DFT results

Calculations on CsTl7(TeO3)4 (space group P1) with r2SCAN+rVV10 yield a ρ of 7.49 g cm⁻³, an energy relative to competing phases of 9 meV/atom and a cohesive energy of 3.65 eV/atom.

Calculations on rhombohedral tin telluride with r2SCAN+rVV10 yield a ρ of 6.40 g cm⁻³, an energy relative to competing phases of -56 meV/atom and a cohesive energy of 3.27 eV/atom. In the lab, SnTe (Fm-3m) shows a density of 6.48 g/cm³ and a cohesive energy of 568 kJ/mol, or 2.94 eV per atom (heats of formation).

With r2SCAN+rVV10, we obtain for RaInPbH (space group Pmn21) a ρ of 7.95 g cm⁻³, an energy relative to competing phases of 38 meV/atom and a cohesive energy of 2.90 eV/atom.

Calculations on TlSbSe2 (space group P1) with r2SCAN+rVV10 yield a ρ of 6.69 g cm⁻³, an energy relative to competing phases of 37 meV/atom and a cohesive energy of 2.99 eV/atom.

Calculations on TiOI2 (space group Imm2) with optB86b-vdW yield a ρ of 5.07 g cm⁻³ and an energy relative to competing phases of 114 meV/atom.

With DFT (r2SCAN), we obtain for LiLuO2 (space group R-3m) a ρ of 7.72 g cm⁻³, an energy relative to competing phases of 76 meV/atom and a cohesive energy of 6.00 eV/atom.

With rev-vdW-DF2, we obtain for hafnium tritelluride (space group C2/m) a ρ of 7.70 g cm⁻³, an energy relative to competing phases of 19 meV/atom and a density of states at the Fermi level of 0.33 per eV per atom.

With DFT (r2SCAN), we obtain for Ba2ZnO2Te (space group P4/mmm) a ρ of 6.22 g cm⁻³, an energy relative to competing phases of 84 meV/atom and a cohesive energy of 4.38 eV/atom.

Calculations on LiBeSi (space group P63/mmc) with DFT (r2SCAN) yield a ρ of 1.93 g cm⁻³, a cohesive energy of 3.34 eV/atom and a density of states at the Fermi level of 0.209 per eV per atom.

Calculations on KNaSb2S4 (space group C2) with r2SCAN+rVV10 yield a ρ of 3.42 g cm⁻³, an energy relative to competing phases of 20 meV/atom and a cohesive energy of 3.32 eV/atom.

With r2SCAN+rVV10, we obtain for HgGa2Se2 (space group P-3m1) a ρ of 6.41 g cm⁻³ and a cohesive energy of 2.90 eV/atom.

Calculations on CuAlSn2P4 (space group I-4) with DFT (r2SCAN) yield a ρ of 4.26 g cm⁻³, an energy relative to competing phases of -4 meV/atom and a cohesive energy of 3.72 eV/atom.

Calculations on SbAsO4 (space group P21/m) with r2SCAN+rVV10 yield a ρ of 4.94 g cm⁻³, an energy relative to competing phases of 30 meV/atom and a cohesive energy of 4.29 eV/atom.

With DFT (r2SCAN), we obtain for KAl(CN2)2 (space group I4/mcm) a ρ of 2.00 g cm⁻³, an energy relative to competing phases of 7 meV/atom and a cohesive energy of 5.45 eV/atom.

With DFT (r2SCAN), we obtain for cesium tetrafluoroborate (space group P4/n) a ρ of 3.67 g cm⁻³ and a cohesive energy of 4.98 eV/atom. Experiment gives CsBF4 (barite type, Pnma) a density of 3.305 g/cm³.

Calculations on Na2BH4 (space group P3m1) with DFT (r2SCAN) yield a ρ of 0.98 g cm⁻³, a cohesive energy of 2.79 eV/atom and a density of states at the Fermi level of 0.109 per eV per atom.

With r2SCAN+rVV10, we obtain for wurtzite gallium nitride (space group P63mc) a ρ of 6.15 g cm⁻³, an energy relative to competing phases of -690 meV/atom and a cohesive energy of 4.63 eV/atom. Experiment gives GaN (P63mc) a density of 6.095 g/cm³ (wurtzite, 300 K) and a cohesive energy of 4.53 eV per atom (wurtzite).

With DFT (r2SCAN), we obtain for BaMo3S3 (space group P63/m) a ρ of 5.97 g cm⁻³, an energy relative to competing phases of 71 meV/atom, a cohesive energy of 5.05 eV/atom and a density of states at the Fermi level of 0.31 per eV per atom.

Calculations on Li4(O2)F3 (space group R-3m) with DFT (PBEsol) yield a ρ of 2.58 g cm⁻³ and a density of states at the Fermi level of 0.08 per eV per atom.

With DFT (r2SCAN), we obtain for Ba2Ca(BO3)2 (space group C2/m) a ρ of 4.72 g cm⁻³, an energy relative to competing phases of -35 meV/atom and a cohesive energy of 6.34 eV/atom.

With DFT (r2SCAN), we obtain for Ba2NF (space group I41/amd) a ρ of 5.51 g cm⁻³, an energy relative to competing phases of 42 meV/atom and a cohesive energy of 4.35 eV/atom.

With r2SCAN+rVV10, we obtain for KCrTe3 (space group Cmcm) a ρ of 5.07 g cm⁻³, an energy relative to competing phases of 40 meV/atom, a cohesive energy of 3.06 eV/atom and a density of states at the Fermi level of 0.26 per eV per atom.

With DFT (r2SCAN), we obtain for Na3Li5Si2O8 (space group I41) a ρ of 2.50 g cm⁻³, an energy relative to competing phases of 25 meV/atom and a cohesive energy of 4.85 eV/atom.

With r2SCAN+rVV10, we obtain for Cs2InSbCl6 (space group Fm-3m) a ρ of 3.51 g cm⁻³, an energy relative to competing phases of 147 meV/atom and a cohesive energy of 3.10 eV/atom.

Calculations on KSb (space group P42) with r2SCAN+rVV10 yield a ρ of 3.52 g cm⁻³ and a cohesive energy of 2.34 eV/atom. In the lab, KSb (LiAs type, P21/c) shows a density of 3.571 g/cm³ (single crystal, X-ray density, X-ray diffraction).

Calculations on LaNi2Rh3H6 (space group P3m1) with DFT (r2SCAN) yield a ρ of 8.35 g cm⁻³, an energy relative to competing phases of 68 meV/atom, a cohesive energy of 3.92 eV/atom and a density of states at the Fermi level of 0.35 per eV per atom.

With r2SCAN+rVV10, we obtain for cesium dibromochloride (space group Pmn21) a ρ of 3.78 g cm⁻³, an energy relative to competing phases of 18 meV/atom and a cohesive energy of 2.47 eV/atom.

With DFT (r2SCAN), we obtain for YNiAl (space group P-62m) a ρ of 5.35 g cm⁻³, an energy relative to competing phases of 8 meV/atom, a cohesive energy of 4.71 eV/atom and a density of states at the Fermi level of 0.78 per eV per atom.

With DFT (r2SCAN), we obtain for CsZnScSe3 (space group Cmcm) a ρ of 4.70 g cm⁻³, an energy relative to competing phases of -22 meV/atom and a cohesive energy of 3.85 eV/atom.

Calculations on zinc metaborate (space group C2) with r2SCAN+D4 yield a ρ of 3.73 g cm⁻³. Experiment gives ZnB2O4 (phase not stated) a density of 4.2 g/cm³ (single crystal).

Calculations on PaZr (space group Pnma) with DFT (r2SCAN) yield a ρ of 11.20 g cm⁻³, an energy relative to competing phases of 95 meV/atom, a cohesive energy of 5.94 eV/atom and a density of states at the Fermi level of 1.95 per eV per atom.

With r2SCAN+rVV10, we obtain for Hf3Nb2Ge3C (space group P63/mcm) a ρ of 10.95 g cm⁻³, an energy relative to competing phases of -61 meV/atom, a cohesive energy of 6.83 eV/atom and a density of states at the Fermi level of 0.13 per eV per atom.